Simulation summary

| crystal | symmetry | system | functional | remark | result |
|---|---|---|---|---|---|
| Bi3Ga5O12 | Ia-3d, cubic | face: (1 1 0) | r2SCAN | - | (110) surface energy (lowest-energy termination) 0.54 J/m^2 |
| Pd2Al5 | I4/mmm | (105) surface | PBEsol | - | surface formation energy 1.21 J/m^2 |
| PrB2C2 | P4/mbm, tetragonal | - | r2SCAN | - | calculated density 5.47 g/cm³; formation energy ΔEcp relative to the most competing phases -99 meV per atom; Fermi-level density of states 0.19 per eV per atom |
| GaSi3Se | R3m | - | HSE06+D3 | - | computed band-gap energy 1.27 eV |
| Ni5AlSi | P4/mmm, tetragonal | - | r2SCAN | the magnetic order is undecided | largest site-resolved magnetic moment 0.08 Bohr magnetons; volume magnetization μ0M 0.05 T; modulus of the electron spin polarization P(EF) 48 %; energy of the lowest non-ferromagnetic order relative to the ferromagnetic state 1 meV per magnetic atom |
| KBaTeF | P4/nmm, tetragonal | - | HSE06 | - | computed band-gap energy 2.94 eV |
| Cr3C6Sb2Te2 | P-3m1, trigonal | - | r2SCAN | - | G-modulus 31 GPa; Young's modulus E 77 GPa |
| CaPt2Ga2 | I4/mmm, tetragonal | - | r2SCAN | - | G-modulus 46 GPa; Young's modulus E 121 GPa |
| NaSc6HfTa2C6Cl6 | C2/m, monoclinic | - | r2SCAN | - | calculated density 5.18 g/cm³; E_coh per atom 6.15 eV/atom; Fermi-level density of states 0.139 per eV per atom |
| MgPtAl2O6 | P-1, triclinic | (100) surface | r2SCAN | - | surface formation energy 1.40 J/m^2 |
| SrPdO3 | Pnma, orthorhombic | - | r2SCAN+rVV10 | - | equilibrium crystal shape (ECS) elongation 1.07; flatness of the equilibrium crystal shape 1.22; percentage area of the main crystallographic form in the equilibrium habit 31 %; mean specific surface energy of the Wulff polyhedron 1.48 J/m^2; formation energy ΔEf for a 5 nm crystallite -1.564 eV/atom; equilibrium crystal shape (ECS) sphericity Ψ 0.93 |
| CsY3Zr5N9 | P63mc, hexagonal | - | r2SCAN+rVV10 | - | net spin moment 0.00 μB/atom |
| Ba2RuH6 | Fm-3m, cubic | (111) surface | r2SCAN+rVV10 | - | ionization potential (IP) 2.87 eV |
| Ti4Sb3O2 | P4/mmm, tetragonal | - | r2SCAN | - | bulk modulus B0 91 GPa |
| CaCu2Ga2 | I4/mmm, tetragonal | (112) surface | r2SCAN | - | workfunction 3.88 eV |
| CaRh2O4 | Cmcm, orthorhombic | (130) surface | r2SCAN | - | adsorption energy of intact CH4 (r²SCAN) -0.27 eV |
| RbNaNi2RhPtAl2Si2 | Pmm2 | - | r2SCAN+rVV10 | - | bulk modulus B0 43 GPa |
| Mn4GeP | Pnma, orthorhombic | (011) surface | r2SCAN | - | surface formation energy 1.43 J/m^2 |
| Na2LiTi3C3 | Cmcm, orthorhombic | - | r2SCAN | - | ΔHf 0.14 eV/atom |
| pyrochlore Dy2Hf2O7 | - | - | r2SCAN+rVV10, without spin-orbit coupling, averaged at 300 K, over all directions | - | average hole effective mass 1.35 m0 |
| LiIr2Sn2Ge2 | R-3m, rhombohedral | - | r2SCAN | - | bulk modulus B0 130 GPa |
| Y9AcN10 | P4/nmm, tetragonal | - | r2SCAN | - | net spin moment 0.00 μB/atom |
| CsSiF5 | C2, monoclinic | (11-2) surface | r2SCAN+rVV10 | perhaps lowered by a distortion | surface formation energy 0.14 J/m^2 |
| YPtSb | F-43m, cubic | (100) surface | r2SCAN | - | adsorption energy of intact H2 (r²SCAN) -0.18 eV |
| Cs3Sc6O4N4 | P21/m, monoclinic | - | r2SCAN+rVV10 | - | ΔHf -2.42 eV/atom |
| Mg2RhTe3 | P63/mmc, hexagonal | - | r2SCAN | - | G-modulus 20 GPa; Young's modulus E 54 GPa |
| TlLuZr2O6 | R-3, rhombohedral | - | r2SCAN | - | computed band-gap energy 4.19 eV |
| ThI2Br2 | C2/m | - | HSE06 | - | computed band-gap energy 3.72 eV |
| LaGdUO6 | Imm2, orthorhombic | - | r2SCAN | - | V/N 13.5 Å3/atom |
| RaAgAuGeS4 | P21212, orthorhombic | - | r2SCAN | - | net spin moment 0.00 μB/atom |
| Sr2PtZn | P63/mmc | - | r2SCAN+rVV10 | - | ΔHf -0.61 eV/atom |
| Tl2Ba3O4 | R-3m, rhombohedral | - | r2SCAN | - | ΔHf -2.06 eV/atom |